First-principles data

Within r2SCAN+SOC + Boltzmann transport with a constant relaxation time, hexagonal Zr$_{5}$CuSn$_{3}$ [P6$_{3}$/mcm, hexagonal] (after r2SCAN structural relaxation) (remark: the same calculation in r2SCAN missed its lab check on Hall coefficients for a constant mean free path; a component's sign depends on the scattering that is assumed; may not be converged; so anisotropic that a polycrystal's value can lie far from the mean) is found to have a weak-field ordinary Hall coefficient at 295 K with the magnetic field along the a axis of -1.15 ×10⁻¹⁰ m³/C, a low-field ordinary Hall coefficient R$_{H}$ at 295 K for B ∥ c of 3.08 ×10⁻¹⁰ m³/C and an orientationally averaged weak-field ordinary Hall coefficient at 295 K of 0.259 ×10⁻¹⁰ m³/C.
SrMg$_{2}$ Laves phase (after r2SCAN structural relaxation) was studied in r2SCAN + Boltzmann transport with a constant relaxation time (remark: this method missed its lab check on Hall coefficients for a constant mean free path), where its weak-field ordinary Hall coefficient at 295 K with the magnetic field along the a axis equals 8.83 ×10⁻¹⁰ m³/C, its low-field ordinary Hall coefficient R$_{H}$ at 295 K for B ∥ c equals 3.69 ×10⁻¹⁰ m³/C and its orientationally averaged weak-field ordinary Hall coefficient at 295 K equals 7.12 ×10⁻¹⁰ m³/C.
Within PBEsol + Boltzmann transport with a constant mean free path, BaHg2Tl2 [P42/mnm] (r2SCAN structure) (remark: the same calculation in r2SCAN missed its lab check; the mean Hall coefficient's sign depends on the scattering that is assumed) is found to have a weak-field ordinary Hall coefficient at 295 K with the magnetic field along the a axis of -4.43 ×10⁻¹⁰ m³/C, a low-field ordinary Hall coefficient R$_{H}$ at 295 K for B ∥ c of 5.66 ×10⁻¹⁰ m³/C and an orientationally averaged weak-field ordinary Hall coefficient at 295 K of -1.06 ×10⁻¹⁰ m³/C.
Within r2SCAN + Boltzmann transport with electron-phonon scattering, delta′-Ti$_{2}$N (remark: this method missed its lab check on Hall coefficients for a constant mean free path) is found to have a weak-field ordinary Hall coefficient at 295 K with the magnetic field along the a axis of 4.18 ×10⁻¹⁰ m³/C, a low-field ordinary Hall coefficient R$_{H}$ at 295 K for B ∥ c of 1.47 ×10⁻¹⁰ m³/C, an orientationally averaged weak-field ordinary Hall coefficient at 295 K of 3.27 ×10⁻¹⁰ m³/C and a 295 K Hall mobility calculated from directional means (phonon scattering only) of 8.7 cm2/V·s.
V$_{2}$AlC MAX phase (after r2SCAN structural relaxation) was studied in r2SCAN + Boltzmann transport with a constant mean free path (remark: this method missed its lab check; a component's sign depends on the scattering that is assumed; so anisotropic that a polycrystal's value can lie far from the mean), where its weak-field ordinary Hall coefficient at 295 K with the magnetic field along the a axis equals -0.853 ×10⁻¹⁰ m³/C, its low-field ordinary Hall coefficient R$_{H}$ at 295 K for B ∥ c equals -0.327 ×10⁻¹⁰ m³/C and its orientationally averaged weak-field ordinary Hall coefficient at 295 K equals -0.678 ×10⁻¹⁰ m³/C.
Within LAK + Boltzmann transport with a constant mean free path, CsCl-type LuAu (after r2SCAN structural relaxation) (remark: the same calculation in r2SCAN missed its lab check) is found to have an ordinary R$_{H}$ (295 K, B → 0) of 0.725 ×10⁻¹⁰ m³/C.
Within PBEsol + Boltzmann transport with a constant relaxation time, orthorhombic SrZn$_{5}$ [Pnma, orthorhombic] (structure optimized with r2SCAN, axes chosen so that a > c > b) (remark: the same calculation in r2SCAN missed its lab check on Hall coefficients for a constant mean free path; a component's sign depends on the scattering that is assumed) is found to have a weak-field ordinary Hall coefficient at 295 K with the magnetic field along the a axis of 1.11 ×10⁻¹⁰ m³/C, an ordinary Hall coefficient R$_{0}$ at 295 K in a weak field parallel to b (negative for electron-like carriers) of 0.179 ×10⁻¹⁰ m³/C, a low-field ordinary Hall coefficient R$_{H}$ at 295 K for B ∥ c of -1.43 ×10⁻¹⁰ m³/C and an orientationally averaged weak-field ordinary Hall coefficient at 295 K of -0.047 ×10⁻¹⁰ m³/C.
Within LAK + Boltzmann transport with a constant relaxation time, trigonal Ti$_{6}$O [P$\bar{3}$1m, trigonal] (after r2SCAN structural relaxation) (remark: the same calculation in r2SCAN missed its lab check on Hall coefficients for a constant mean free path; the mean Hall coefficient's sign depends on the scattering that is assumed; so anisotropic that a polycrystal's value can lie far from the mean) is found to have a weak-field ordinary Hall coefficient at 295 K with the magnetic field along the a axis of -2.28 ×10⁻¹⁰ m³/C, a low-field ordinary Hall coefficient R$_{H}$ at 295 K for B ∥ c of -1.55 ×10⁻¹⁰ m³/C and an orientationally averaged weak-field ordinary Hall coefficient at 295 K of -2.04 ×10⁻¹⁰ m³/C.
Within PBEsol + Boltzmann transport with a constant mean free path, Ni2ZnGe [Fm-3m] (r2SCAN structure) (remark: the same calculation in r2SCAN missed its lab check) is found to have an ordinary R$_{H}$ (295 K, B → 0) of 0.483 ×10⁻¹⁰ m³/C.
Within HSE06 + Boltzmann transport with a constant mean free path, Zr2InC MAX phase [P63/mmc] (r2SCAN structure) (remark: the same calculation in r2SCAN missed its lab check; the mean Hall coefficient's sign depends on the scattering that is assumed; so anisotropic that a polycrystal's value can lie far from the mean) is found to have a weak-field ordinary Hall coefficient at 295 K with the magnetic field along the a axis of 0.066 ×10⁻¹⁰ m³/C, a low-field ordinary Hall coefficient R$_{H}$ at 295 K for B ∥ c of 4.28 ×10⁻¹⁰ m³/C and an orientationally averaged weak-field ordinary Hall coefficient at 295 K of 1.47 ×10⁻¹⁰ m³/C.
Within HSE06 + Boltzmann transport with a constant mean free path, Lu3SnC [Pm-3m] (r2SCAN structure) (remark: the same calculation in r2SCAN missed its lab check) is found to have an ordinary R$_{H}$ (295 K, B → 0) of -6.81 ×10⁻¹⁰ m³/C.
Within LAK + Boltzmann transport with a constant relaxation time, La3PbC [Pm-3m] (r2SCAN structure) (remark: the same calculation in r2SCAN missed its lab check on Hall coefficients for a constant mean free path) is found to have an ordinary R$_{H}$ (295 K, B → 0) of -7.74 ×10⁻¹⁰ m³/C.
Within PBEsol + Boltzmann transport with a constant mean free path, tetragonal TlCu$_{2}$S$_{2}$ [I4/mmm, tetragonal] (after r2SCAN structural relaxation) (remark: the same calculation in r2SCAN missed its lab check; so anisotropic that a polycrystal's value can lie far from the mean) is found to have a weak-field ordinary Hall coefficient at 295 K with the magnetic field along the a axis of 3.64 ×10⁻¹⁰ m³/C, a low-field ordinary Hall coefficient R$_{H}$ at 295 K for B ∥ c of 4.19 ×10⁻¹⁰ m³/C and an orientationally averaged weak-field ordinary Hall coefficient at 295 K of 3.82 ×10⁻¹⁰ m³/C.
Within r2SCAN + Boltzmann transport with a constant mean free path, monoclinic Hf$_{4}$CuSi$_{4}$ [C2/m, monoclinic] (structure optimized with r2SCAN, axes chosen so that a > c > b) (remark: this method missed its lab check) is found to have an orientationally averaged weak-field ordinary Hall coefficient at 295 K of 6.70 ×10⁻¹⁰ m³/C.
hexagonal YMgPd [P$\bar{6}$2m, hexagonal] (after r2SCAN structural relaxation) was studied in r2SCAN + Boltzmann transport with a constant mean free path (remark: this method missed its lab check; the mean Hall coefficient's sign depends on the scattering that is assumed; the bands' parts of the mean Hall coefficient nearly cancel, so unequal scattering could change even its sign; so anisotropic that a polycrystal's value can lie far from the mean), where its weak-field ordinary Hall coefficient at 295 K with the magnetic field along the a axis equals -0.859 ×10⁻¹⁰ m³/C, its low-field ordinary Hall coefficient R$_{H}$ at 295 K for B ∥ c equals 1.90 ×10⁻¹⁰ m³/C and its orientationally averaged weak-field ordinary Hall coefficient at 295 K equals 0.061 ×10⁻¹⁰ m³/C.
Within HSE06 + Boltzmann transport with a constant relaxation time, TaCoB2 [Pnma] (r2SCAN structure, axes b < a < c) (remark: the same calculation in r2SCAN missed its lab check on Hall coefficients for a constant mean free path; a component's sign depends on the scattering that is assumed) is found to have a weak-field ordinary Hall coefficient at 295 K with the magnetic field along the a axis of 14.3 ×10⁻¹⁰ m³/C, an ordinary Hall coefficient R$_{0}$ at 295 K in a weak field parallel to b (negative for electron-like carriers) of 10.5 ×10⁻¹⁰ m³/C, a low-field ordinary Hall coefficient R$_{H}$ at 295 K for B ∥ c of 2.19 ×10⁻¹⁰ m³/C and an orientationally averaged weak-field ordinary Hall coefficient at 295 K of 9.00 ×10⁻¹⁰ m³/C.